- isolated neutral Ba–Bi atom pair, lowest unrestricted SCF solution located: scalar-relativistic Hartree-Fock (remark: unlike r2SCAN's) net number of unpaired electrons at 0.7 Å 5, net number of unpaired electrons at 0.8 Å 5
- a-Al2O3 with a surface fluorine concentration of 7.2 at./nm², etch step *AlF2 + HCl(g) → *AlF2-Cl + H (on 1 O) (HCl splitting its H-Cl bond), Al site, starting bond distances to F/F/O/O = 1.65/1.72/1.79/1.82 Å, 1.11 nm² cell: r²SCAN+rVV10 (remark: one patch of a glass that a learned potential made; one site of one small amorphous model; the surface is metastable, as it has a lower form; charges from the smooth valence density) net atomic charge of the reacting O in the TS from Bader analysis -1.59 e, net atomic charge of the reacting Al in the TS from Bader analysis 2.51 e, net atomic charge of the reacting Cl in the TS from Bader analysis -0.48 e, net atomic charge of the reacting H in the TS from Bader analysis 0.43 e
- a-SiO2 with 4.1 Si-CH3 groups/nm², etch step (*O)2Si(CH3)2 + HF(g) → (*O)2SiF(CH3) + CH4(g) (HF replacing CH3), reacting Si: initial d(Si-O) = 1.64, 1.65 Å, d(Si-C) = 1.84, 1.85 Å, 1.84 Å bond broken, 1.45 nm² supercell: r²SCAN+rVV10 (remark: one patch of a glass that a learned potential made; one site of one small amorphous model) theoretical E_g of the thin slab before reaction, surface states included 6.14 eV, theoretical transition-state bandgap of the thin slab with surface states 6.39 eV
- Si(100)-(2×1) with 0.5 ML NH2 and 0.5 ML H (one of each on every dimer, NH2 all on one side of the row), band of the rock of NH2 bonded to Si (3 modes per cell) at the reacting site before the step N-H* + SiMe3(NMe2) → N-SiMe3* + HNMe2, slab model with a cell area of 1.2 nm²: r²SCAN+rVV10 (remark: not checked against measurements; this method's intensities are noisy on Si and Ge, and weak ones by twofold or more) infrared intensity per cell for polarization perpendicular to the surface 0.1 km/mol
- perovskite polymorph of BaTiO3, (110) film clamped to the lattice of SrRuO3, space group Amm2, pseudocubic axes a ≤ b: r²SCAN+rVV10 (remark: not checked against measurements) mean Ti polar displacement along the a axis 0.113 Å, mean polar off-centring of titanium along the b axis 0.113 Å, mean Ti polar displacement along the c axis 0.000 Å
- clean (0001) surface of ruthenium, reaction AlCl3 → AlCl2* + Cl*, 1.01 nm² surface unit cell, gas-phase pressure of 10 Pa: transition-state theory on r²SCAN+rVV10 (remark: this method missed its lab check on sticking probabilities) Arrhenius E_a of the reaction from the adsorbed state at 250 °C 0.03 eV, log₁₀ of the Arrhenius prefactor for the surface reaction starting from the adsorbed state, in s⁻¹, at 250 °C 12.5, log10 of the forward rate constant from the adsorbed state (s⁻¹) at 250 °C 12.2, log10 of the back-reaction rate constant in s⁻¹ at 250 °C 9.7, log10 of the one-way (forward) rate per site in s⁻¹ at 250 °C, with no reverse reaction 4.3
- C on Si's site with added H near the interface of HfO2/SiO2 on Si0.75Ge0.25(001) strained to Si, 3.1 Å into the Si0.75Ge0.25 from interface 1, the upper (001) face of Si0.75Ge0.25 against SiO2: HSE06 (remark: one site in one model) spin-only total magnetic moment of the supercell, charge state -1 0.00 μ_B
- w-Al0.67Sc0.33N with Zn at 18.8% of the metal sites and charge-balancing vacancies at 6.25% of the N sites, σ = 0, single SQS configuration, Al23Sc16Zn9N45: r2SCAN (remark: the same calculation in r2SCAN+rVV10 missed its lab check) basal-plane high-frequency permittivity ε_∞,11, 3 ∥ c 5.22, out-of-plane optical dielectric constant (parallel to c) 5.59
- amorphous Si3N4 with 4.3 NH2 and 4.3 NH per nm², reaction [C4H10O3Si]H* + Ru(EtCp)2 → [C4H10O3Si]Ru(EtCp)* + EtCpH (Ru(EtCp)2 = bis(ethylcyclopentadienyl)ruthenium) at a full inhibitor layer of butyltrihydroxysilane (bound by Si(nBu)(OH)3 + NH2* → SiC4H11O3* + NH3; 3.4 per nm²), less one molecule per cell,, 1.16 nm² cell: rev-vdW-DF2//r²SCAN+rVV10 (remark: not checked against measurements; its edge-sharing tetrahedra may be unusually reactive; one patch of a glass that a learned potential made; the reference layer relaxed to a lower form; the slab has a lower form) E_TS − E(separated reactants) 1.05 eV, E_a from the adsorbed state 2.24 eV, ΔE_rxn (separated reactants → adsorbed products) 0.06 eV, reaction energy including product desorption, relative to the separated reactants 1.89 eV
- SiC (F-43m), Al replacing Si at the coherent twin interface with (111) twin plane, rotational twin, charge state -1: PBEsol on r²SCAN geometries (remark: not checked against measurements) dopant segregation energy at the site closest to the fault plane, taken from the side of the polar fault with the lower dopant energy, negative values meaning segregation is favored -0.013 eV
- elementary step *Al(CH3) + *H → *Al + *CH4 over Rh(111): harmonic transition-state theory on optB88-vdW//rev-vdW-DF2 (remark: the same calculation in rev-vdW-DF2 missed its lab check on barriers) log10(k_f/s⁻¹) at 200 °C, per site at unit coverages -4.8, log10(k_f/s⁻¹) at 300 °C, per site at unit coverages -1.8, log10(k_f/s⁻¹) at 400 °C, per site at unit coverages 0.4, log10 of the reverse rate constant in s⁻¹ at 300 °C, per site at unit coverages 2.1
- gas-phase reaction MoCp(allyl)(CO)2 + NH3 → MoCp(NH2)(CO)2 + propene: CCSD(T)//PBE0-D3(BJ) (remark: not checked against measurements; the barrier from the reactants' complex may be much higher) ΔH^‡ at 298 K for one step, referenced to isolated reactants 130.1 kJ/mol